r2SCAN+rVV10 predicts that rock salt Al0.67Sc0.33N with Mg on 4.17% of the cation sites and O on 4.17% of the anion sites (stress-free, one quasi-random Al30Sc16Mg2N46O2 cell) (remark: not checked against measurements) has an a-axis length of 4.223 Å. LDA predicts that wurtzite AlN with In on 8.33% of the cation sites ((0001) film at -2% biaxial strain, one quasi-random Al44In4N48 cell, single domain) (remark: the same calculation in r2SCAN+rVV10 missed its lab check) has a piezoelectric charge constant d33,f of a clamped film, perpendicular to the film plane of 2.89 pm/V. r2SCAN gives Ag_i in wurtzite GaN (net spin 1 μB at charge +2 and 0 μB at charge +1) (remark: one charge would lose its carrier to a band; such energies were too low in their lab check) a vertical emission energy for radiative electron capture at charge state +2 of 2.09 eV and a vertical valence-band-to-defect transition energy, initial charge +2 of 0.28 eV. rev-vdW-DF2 predicts that the elementary step N2O* + * → N2* + O* on Ir(111) (remark: this method missed its lab check) has an ETS − EIS, with the adsorbed reactant as initial state of 0.03 eV and a transition-state energy relative to the gas-phase reactant of -0.53 eV. LAK on r2SCAN geometries predicts that a Zn atom (bonded to 4 O; 3.68 Å from the defect) at an O vacancy holding one H (charge +1; as H on metal; the missing O was bonded to 3 In; nearest metals In at 1.8 Å, In at 2.1 Å, In at 3.5 Å, In at 3.6 Å and In at 3.6 Å) in a-In-Zn-O (cation ratio In:Zn = 2:1) (remark: such values missed their lab check; a learned potential made the glass; includes a lasting rearrangement of the glass; the sign means little, as η is near 1) has a ⁶⁷Zn quadrupolar coupling constant C_Q of 21.3 MHz. ωB97M-V/SMD//B3LYP-D4 with no outer waters predicts that aqueous [Pb(C2H4NO2)(H2O)3]⁺ (roughly square pyramidal, singlet, ligand bound by 1 amine N and 1 carboxyl O; ligand, in any protonation state: glycinate) has an intrinsic atomic orbital partial charge on lead of 1.27 e, an intrinsic atomic orbital charge on the glycinate ligand of -0.58 e, an average net charge per water ligand from IAO population analysis of 0.10 e and a charge of the most positive hydrogen atom in the intrinsic atomic orbital basis of 0.425 e. ωB97M-V//ωB97X-D3(BJ) gives the gas-phase dissociation Ta(OMe)⁻ → Ta⁻ + OCH3 (remark: not checked against measurements; an atom's spin-orbit lowering may be too small) a 0 K dissociation energy of 4.73 eV. r2SCAN+rVV10 gives Ta(NMe2)5 adsorbed on hydroxylated monoclinic HfO2(-111), with 2.3 terminal OH and 2.3 bridging OH per nm² (coverage 0.76 per nm², intact) (remark: at best metastable, as a reacted form is lower in r2SCAN+rVV10) an E_def(surface) of 0.55 eV, an adsorbate strain energy (distortion/interaction analysis) of 0.77 eV, a ΔE_int of the deformed adsorbate and slab of -2.85 eV and a non-local dispersion part of the adsorption energy of -1.01 eV. ωB97X-D3(BJ) gives the transition state of the gas-phase silylation GaF3 + Si2H6 → Ga(SiH3)F2 + SiH3F (singlet path) an imaginary frequency ν‡ (absolute value) of 186 cm^-1, an internuclear distance R(Ga–Si) of the additional bond between the two reactant fragments of 2.73 Å, an order of the additional gallium-silicon bond between the two reacting species from Mayer analysis of 0.23 and a total Hirshfeld charge of the reactant 1 fragment of -0.21 e. rev-vdW-DF2 gives the reaction BH3* + F* → BH2* + HF* on Mo(110) precovered with 7.1 F per nm² (1.12 nm² cell) (remark: this method missed its lab check on clean surfaces' barriers; the layer rearranges into a higher form than its reference, and a lower one may exist) an energy barrier measured from the isolated adsorbed reactants of 1.46 eV and a change in apparent activation energy relative to the clean surface, both measured from the gas phase of 0.63 eV. rev-vdW-DF2 gives O migration toward the interior of Al3Sc at its Al/Sc-terminated (111) facet (the most weakly bound atom of an adsorbed layer of 4.6 O atoms/nm² (4 per cell), with the others left on the surface, from its most stable site on the surface to that up to 2.15 Å deep) (remark: not checked against measurements) an overall electronic energy barrier (w/o ZPVE) of 0.79 eV, a ΔE_ZPE (transition state minus initial state) of -0.01 eV and an attempt frequency ν0 (T = 300 °C) of 6.1e+12 s⁻¹. PBEsol on r2SCAN geometries predicts that the model's 27 Hf atoms bonded to seven O in the orthorhombic Hf0.5Zr0.5O2 in a stack of W(001)/o-Hf0.5Zr0.5O2/W(001) capacitor with an excess of 6.0 O/nm² (remark: atoms' shifts narrowly missed their lab check; one small model of the interface; the stack has a lower, rebuilt form; the shift's zero is unsure by a few tenths of an eV; the frozen core made Hf's shifts 21% too large in test molecules) has a mean initial-state Hf 4f binding-energy shift (relative to the mean line 3 to 5.5 Å from the metal in the orthorhombic Hf0.5Zr0.5O2) of -0.03 eV, a lowest initial-state Hf 4f binding-energy shift (relative to the mean line 3 to 5.5 Å from the metal in the orthorhombic Hf0.5Zr0.5O2) of -0.22 eV and a highest initial-state Hf 4f binding-energy shift (relative to the mean line 3 to 5.5 Å from the metal in the orthorhombic Hf0.5Zr0.5O2) of 0.40 eV.